Computed values

Formula & Symmetry & System & Method & Remark & Result \\
\hline
bare Mo(110) & - & surface Mo atom (bonded to 10 Mo, and to Cl and Al of the adsorbate; 0.1 Å above the adsorbate-free surface's top heavy atom) beside reacted AlMe2Cl (split into C2H6Al (on Mo) and Cl (on Mo)), coverage 0.89 per nm² & PBEsol ΔSCF on r²SCAN+rVV10 geometries & its lab check passed, but had no case like this; other products may be lower & binding energy E$_{b}$ of the molybdenum 3d5/2 level with respect to the Fermi energy after calibration to one experimental line 227.78 eV; Mo 3d5/2 BE shift from the substrate signal -0.12 eV \\
Cl substituting for Ni at the coincidence interface of NiAl(110) with bcc Ta(110) & - & one solute atom per 0.70 nm², matched at 2:3 surface cells, rotated by 0°, Ta strained by 0.1% and 0.1% & r2SCAN & this method missed its lab check; an idealized interface, with no sites tried inside the Ta; the conductor would break within itself first & change in ideal work of separation per segregant atom, Rice-Wang thermodynamic model, segregant on the NiAl fracture surface (negative if embrittling) -3.23 eV; change in work of separation per unit area, solute on the NiAl fracture surface -0.74 J m⁻² \\
the gas-phase ion-pair formation e⁻ + MeCp → C5H4⁻ (SMILES [C]1C=CC=C1) + CH3⁺ + e⁻ & - & parent molecule: methylcyclopentadienyl radical & B2GP-PLYP-D3(BJ)//ωB97X-D3(BJ) & not checked against measurements & thermochemical threshold at 0 K 12.46 eV \\
Ge_Si in RhSi(011) (MnP type, Si termination, depth 2.6 Å) & - & lattice parameters b < a < c & RPBE on rescaled rev-vdW-DF2 geometries & the same calculation in rev-vdW-DF2 missed its lab check on pure metals & ΔE$_{sub}$ (Ge from Ge(s), Si to Si(s)) 0.72 eV; energy change on moving the impurity to this site from an equivalent site 4.2 Å below the surface 0.04 eV \\
low-density amorphous InGaZnO$_{4}$ (5.53 g/cm³) & - & O atom (bonded to 1 Ga and 2 Zn; 3.65 Å from the defect) at interstitial H (charge +1; as a hydroxyl; nearest metals In at 2.6 Å, Zn at 2.7 Å, In at 2.8 Å, Ga at 3.0 Å and In at 3.1 Å) & HSE06 on r²SCAN geometries & such values missed their lab check; a learned potential made the glass & nuclear quadrupole coupling constant C_Q of ¹⁷O 5.14 MHz \\
SiHN(CH$_{3}$)$_{2}$* → SiN(CH$_{3}$)$_{2}$* + H* on the Si-terminated NiSi$_{2}$(111) surface & - & - & harmonic transition-state theory on rev-vdW-DF2 & this method missed its lab check on barriers & log10(k$_{1}$/s⁻¹), forward step, T = 200 °C 8.8; log10(k$_{1}$/s⁻¹), forward step, T = 300 °C 9.6; log10(k$_{1}$/s⁻¹), forward step, T = 400 °C 10.1; log10(k$_{rev}$/s⁻¹) at 300 °C, per site at unit coverages 8.1 \\
free-standing (11-20) film of 4 cation layers cut from hexagonal (P-3m1) La2O3 & - & Miller indices referred to a 3.9 × 3.9 × 6.1 Å cell, clean surface & LDA on r²SCAN+rVV10 geometries & not checked against measurements & surface energy per unit area (mean of both faces) 1.20 J m⁻²; energy relative to the bulk hexagonal (P-3m1) phase 772.5 meV per cation; magnitude of the vacuum potential step across the slab 0.00 eV \\
HfO$_{2}$ in non-crystalline form & - & reaction Hf-O + NH3 → Hf-NH2 + H-O of one molecule with one Hf-O bond, at the TS geometry, for one 2.04 Å bond chosen as representative, with 6 O around the Hf under attack and 3 Hf around the leaving O, at 103° and 140° to the bond & r²SCAN+rVV10 & a learned potential made the glass; other bonds change too; the attacked bond doesn't fully break & ν$_{imag}$ (rest of the glass frozen) 627 cm-1; Hf···O separation of the attacked centre and the leaving atom 2.20 Å; distance between the attacked Hf and the N of the molecule 2.38 Å; N(molecule)–H(transferred) distance 1.28 Å; distance d(O–H) between the leaving and transferred atoms 1.16 Å \\
an O vacancy in a stack of amorphous Al2O3 between Ru(0001) electrodes & - & 3.6 Å from the electrode's outer plane at interface 2, in the amorphous Al2O3, at a site bonded to 3 Al, 10.5×10¹³ per cm² & HSE06 & one site in one model; run without spin & shortest cross-vacancy Al-Al distance 2.66 Å \\
Zr & P63/mmc & Sb on Zr's site at the I2 stacking fault on (0001) & r2SCAN & not checked against measurements & segregation energy at the site closest to the fault plane (negative = bound) -0.466 eV \\
4H-SiC & P63mc & Cu on Si's site, on the hexagonal site of Si, net spin 2 μB at charge +1 and 3 μB at charge 0 & HISS & the spin is unsure; such barriers missed their lab check, and real ones can be far lower & E$_{b}$,p (classical, CC diagram, q = 0 before capture) 0.00 eV; hole capture barrier from Marcus theory (initial charge state 0) 0.01 eV \\
gaseous Ir((CH3)3CNH)F5 & - & - & PBE0-D3(BJ)//ωB97X-D3(BJ) & spin-contaminated; strong spin-orbit coupling is left out & energy of the quartet relative to the doublet 9.4 kJ/mol \\